- a-GeSe, reaction Ge-Ge + NH3 → Ge-NH2 + H-Ge of one molecule with one Ge-Ge bond, at one 2.5 Å bond picked for a low transition state, with the attacked Ge bonded to 4 Ge, and the leaving Ge to 3 Se and 1 Ge at angles of 92°, 93° and 148° to the bond: r²SCAN+rVV10 (remark: a learned potential made the glass; a higher saddle may lie on the way) zero-point energy correction to the transition-state energy relative to the free gas and the empty glass -0.05 eV
- amorphous Si3N4 with NH2 and NH surface densities of 4.3 and 4.3 nm⁻², etch step (*N)2(*NH)Si(NH2) + HF(g) + NH3(g) → (*N)2(*NH)SiF + NH3(g) + NH3(g) (HF replacing NH2, with NH3 as the proton's relay), at the Si that starts bonded to N at 1.71, N at 1.71, N at 1.81 and N at 1.85 Å, whose 1.71 Å bond breaks, 1.16 nm² cell: r²SCAN+rVV10 (remark: one patch of a glass that a learned potential made; one site of one small amorphous model; the surface is metastable, as it has a lower form) zero-point energy correction to the TS energy with respect to the isolated reactants 0.22 eV
- a-SiOCN (11 at.% H, Si40O40N18C10H14 supercell), reaction Si-O + HBr → Si-Br + H-O of one molecule with one Si-O bond, at one 1.67 Å bond picked for a low product, with the attacked Si bonded to 3 O and 1 C, and the leaving O to 2 Si at an angle of 153° to the bond: r²SCAN+rVV10 (remark: the glass is a bond-switching model; rough, as the saddle's unstable mode wasn't resolved) zero-point energy correction to the transition-state energy relative to the free gas and the empty glass 0.07 eV
- Si(100)-(2×1), with one H on each dimer atom, etch step (*Si)2(*SiH)Si• + Cl2(g) → (*Si)2(*SiH)SiCl + Cl(g) (the dangling bond taking Cl from Cl2), 1.18 nm² cell: r²SCAN+rVV10 (remark: without the halogen atom's spin-orbit coupling) zero-point energy correction to the TS energy with respect to the isolated reactants 0.00 eV, ΔZPE for reactant adsorption 0.01 eV
- α-cristobalite SiO2(101) with 4.9 single silanols per nm², reaction O-Y(MeCp)2* + O3 → O-Y(MeCp)(MeCpO3)* (oxidant's insertion; following O-H* + Y(MeCp)3 → O-Y(MeCp)2* + MeCpH; the grafted Y is bonded to one O and one OH of the surface), 1.63 nm² cell: r²SCAN+rVV10 ZPE correction to the transition state energy, referenced to the separated reactants 0.06 eV, zero-point energy correction to the reaction energy from the separated reactants to the product 0.13 eV
- a-SrTiO3, reaction Ti-O + H2 → Ti-H + H-O of one molecule with one Ti-O bond, at one 1.98 Å bond picked for a low transition state, with the attacked Ti bonded to 5 O, and the leaving O to 3 Ti and 1 Sr at angles of 96°, 107° and 156° to the bond: r²SCAN+rVV10 (remark: a learned potential made the glass; other bonds change too; reducing the cations instead may be far more favourable; the attacked bond doesn't fully break) zero-point energy correction to the transition-state energy relative to the free gas and the empty glass 0.11 eV, ZPE correction to the reaction energy (from the gas-phase molecule and pristine glass) 0.21 eV
- adsorbate-free rutile-type TiO2(110), ligand transfer O* + MoF6 → O-MoF5* + F*, which hands F to a top Ti atom (originally bonded to 5 O), 1.15 nm² cell: r²SCAN+rVV10 (remark: sensitive to the slab's thickness) ZPE correction to the transition-state energy (vs. separated reactants) 0.03 eV, zero-point energy correction to the reaction energy, from separated reactants to product 0.01 eV
- clean (111) surface of bixbyite In2O3, ligand transfer O* + SOF2 → O-SOF* + F*, which hands F to a top In atom (originally bonded to 5 O), 1.78 nm² cell: r²SCAN+rVV10 ZPE correction to the transition-state energy (vs. separated reactants) 0.01 eV, zero-point energy correction to the reaction energy, from separated reactants to product 0.04 eV
- hydroxylated monoclinic ZrO2(-111), with 4.5 bridging OH per nm², reaction O-Zr(C5H5)(NMe2)2* + O3 → O-Zr(C5H5)(NMe2)(NMeCH2-OOOH)* (oxidant's insertion; following O-H* + ZrCp(NMe2)3 → O-Zr(C5H5)(NMe2)2* + HNMe2; the grafted Zr is bonded to two O of the surface), 1.33 nm² cell: r²SCAN+rVV10 (remark: other bonds change too) ZPE correction to the transition state energy, referenced to the separated reactants -0.10 eV, zero-point energy correction to the reaction energy from the separated reactants to the product 0.12 eV